DFT results

[r2SCAN] amorphous In-Ga-O with In:Ga = 2:1, O atom (bonded to 3 In; 2.76 Å from the defect) at an O vacancy holding two H (charge +2; as one H on metal and a hydroxyl; the missing O was bonded to 4 In; nearest metals In at 2.1 Å, In at 2.2 Å, In at 2.5 Å, In at 2.6 Å and Ga at 3.6 Å) (remark: not checked against measurements; a learned potential made the glass; without the cell's charged background, about 0.2 eV higher per unit of positive charge; with the core hole its sign may differ): initial-state O 1s core-level shift (CLS) from the mean O binding energy in the defect-free film = -0.12 eV, change in the atom's initial-state O 1s binding energy on introducing the defect = 0.17 eV
[r2SCAN] amorphous In-Ga-O with In:Ga = 1:1, O atom (bonded to 1 In and 2 Ga; 3.55 Å from the defect) at an O vacancy (charge +2; the missing O was bonded to 3 In and 1 Ga; nearest metals In at 2.4 Å, In at 2.5 Å, Ga at 2.7 Å, In at 2.7 Å and Ga at 3.2 Å) (remark: not checked against measurements; a learned potential made the glass; the structure isn't a minimum in HSE06; without the cell's charged background, about 0.2 eV higher per unit of positive charge; with the core hole its sign may differ): initial-state O 1s core-level shift (CLS) from the mean O binding energy in the defect-free film = 0.25 eV, change in the atom's initial-state O 1s binding energy on introducing the defect = 0.10 eV
[r2SCAN] amorphous In-Ga-Zn-O (In:Ga:Zn = 1:3:2), O atom (bonded to 2 In, 1 Ga and 1 Zn; to 2 In and 1 Ga without the defect; 3.89 Å from the defect) at interstitial H (charge -1; as a hydroxyl; nearest metals Ga at 2.3 Å, Zn at 2.4 Å, Zn at 2.7 Å, In at 2.8 Å and Ga at 2.8 Å) (remark: not checked against measurements; a learned potential made the glass; metals trap two of the electrons, and in HSE06 such forms are almost never as stable as charge +1; includes a lasting rearrangement of the glass; without the cell's charged background, about 0.2 eV higher per unit of positive charge; with the core hole its sign may differ): initial-state O 1s core-level shift (CLS) from the mean O binding energy in the defect-free film = 0.16 eV, change in the atom's initial-state O 1s binding energy on introducing the defect = -0.19 eV
[r2SCAN] amorphous In-Zn-O with In:Zn = 5:1, O atom (bonded to 4 In; 3.92 Å from the defect) at interstitial H (charge -1; as a hydroxyl; nearest metals Zn at 2.5 Å, In at 2.6 Å, In at 2.6 Å, In at 2.7 Å and In at 3.1 Å) (remark: not checked against measurements; a learned potential made the glass; it may ionize in a larger cell; metals trap two of the electrons, and in HSE06 such forms are almost never as stable as charge +1; includes a lasting rearrangement of the glass; without the cell's charged background, about 0.2 eV higher per unit of positive charge; with the core hole its sign may differ): initial-state O 1s core-level shift (CLS) from the mean O binding energy in the defect-free film = 0.05 eV, change in the atom's initial-state O 1s binding energy on introducing the defect = 0.01 eV
[r2SCAN] amorphous In-Ga-Zn oxide (In:Ga:Zn = 10:1:1), O atom (bonded to 4 In; 2.61 Å from the defect) at interstitial H (charge +1; as a hydroxyl; nearest metals In at 2.5 Å, In at 2.6 Å, In at 2.6 Å, In at 2.8 Å and In at 3.1 Å) (remark: not checked against measurements; a learned potential made the glass; includes a lasting rearrangement of the glass; without the cell's charged background, about 0.2 eV higher per unit of positive charge; with the core hole its sign may differ): initial-state O 1s core-level shift (CLS) from the mean O binding energy in the defect-free film = 0.22 eV, change in the atom's initial-state O 1s binding energy on introducing the defect = -0.03 eV
[r2SCAN] amorphous In-Zn-O with In:Zn = 2:1, O atom (bonded to 4 In; 2.84 Å from the defect) at an O vacancy (charge +2; the missing O was bonded to 3 In and 1 Zn; nearest metals In at 2.3 Å, In at 2.5 Å, In at 2.6 Å, In at 2.8 Å and Zn at 2.9 Å) (remark: not checked against measurements; a learned potential made the glass; includes a lasting rearrangement of the glass; without the cell's charged background, about 0.2 eV higher per unit of positive charge; with the core hole its sign may differ): initial-state O 1s core-level shift (CLS) from the mean O binding energy in the defect-free film = -0.14 eV, change in the atom's initial-state O 1s binding energy on introducing the defect = 0.03 eV
[r2SCAN] a-InGaZnO4 cooled at a rate of 3 × 10¹² K/s, O atom (bonded to 2 In and 2 Ga; to 2 In and 1 Ga without the defect; 2.59 Å from the defect) at interstitial H (charge -1; as H on metal; nearest metals Ga at 1.8 Å, In at 1.9 Å, Ga at 2.6 Å, In at 2.8 Å and Zn at 3.5 Å) (remark: not checked against measurements; a learned potential made the glass; usually not the lowest form at this charge; includes a lasting rearrangement of the glass; without the cell's charged background, about 0.2 eV higher per unit of positive charge; with the core hole its sign may differ): initial-state O 1s core-level shift (CLS) from the mean O binding energy in the defect-free film = 0.19 eV, change in the atom's initial-state O 1s binding energy on introducing the defect = 0.17 eV
[r2SCAN] amorphous Ga-Zn-O with Ga:Zn = 1:5, O atom (bonded to 1 Ga and 3 Zn; 3.77 Å from the defect) at an O vacancy (charge 0; the missing O was bonded to 4 Zn; nearest metals Zn at 1.6 Å, Zn at 1.7 Å, Zn at 1.9 Å, Zn at 2.4 Å and Zn at 3.1 Å) (remark: not checked against measurements; a learned potential made the glass; with the core hole its sign may differ): initial-state O 1s core-level shift (CLS) from the mean O binding energy in the defect-free film = -0.08 eV, change in the atom's initial-state O 1s binding energy on introducing the defect = -0.26 eV
[r2SCAN] amorphous In-Ga oxide (In:Ga = 1:2), O atom (bonded to 3 Ga; to 4 Ga without the defect; 1.68 Å from the defect) at an O vacancy (charge +2; the missing O was bonded to 3 Ga; nearest metals Ga at 1.9 Å, Ga at 2.2 Å, Ga at 2.6 Å, In at 2.8 Å and Ga at 3.1 Å) (remark: not checked against measurements; a learned potential made the glass; includes a lasting rearrangement of the glass; without the cell's charged background, about 0.2 eV higher per unit of positive charge; with the core hole its sign may differ): initial-state O 1s core-level shift (CLS) from the mean O binding energy in the defect-free film = 0.72 eV, change in the atom's initial-state O 1s binding energy on introducing the defect = -0.04 eV
[r2SCAN] amorphous In-Zn-O with In:Zn = 1:2, O atom (bonded to 1 In and 3 Zn; 3.95 Å from the defect) at interstitial H (charge +1; as a hydroxyl; nearest metals Zn at 2.5 Å, In at 2.6 Å, Zn at 2.6 Å, Zn at 2.6 Å and In at 3.0 Å) (remark: not checked against measurements; a learned potential made the glass; includes a lasting rearrangement of the glass; without the cell's charged background, about 0.2 eV higher per unit of positive charge; with the core hole its sign may differ): initial-state O 1s core-level shift (CLS) from the mean O binding energy in the defect-free film = 0.09 eV, change in the atom's initial-state O 1s binding energy on introducing the defect = 0.12 eV
[r2SCAN] glassy In2O3, O atom (bonded to 4 In; 3.54 Å from the defect) at an O vacancy (charge +2; the missing O was bonded to 3 In; nearest metals In at 2.3 Å, In at 2.4 Å, In at 3.3 Å, In at 3.4 Å and In at 4.0 Å) (remark: not checked against measurements; a learned potential made the glass; includes a lasting rearrangement of the glass; without the cell's charged background, about 0.2 eV higher per unit of positive charge; with the core hole its sign may differ): initial-state O 1s core-level shift (CLS) from the mean O binding energy in the defect-free film = 0.05 eV, change in the atom's initial-state O 1s binding energy on introducing the defect = -0.18 eV
[r2SCAN] amorphous In-Ga-Zn-O (In:Ga:Zn = 5:1:6), O atom (bonded to 3 In and 1 Zn; 3.11 Å from the defect) at an O vacancy (charge +2; the missing O was bonded to 2 In and 2 Zn; nearest metals Zn at 2.1 Å, In at 2.2 Å, In at 2.3 Å, Zn at 2.4 Å and Zn at 3.2 Å) (remark: not checked against measurements; a learned potential made the glass; without the cell's charged background, about 0.2 eV higher per unit of positive charge; with the core hole its sign may differ): initial-state O 1s core-level shift (CLS) from the mean O binding energy in the defect-free film = 0.06 eV, change in the atom's initial-state O 1s binding energy on introducing the defect = 0.08 eV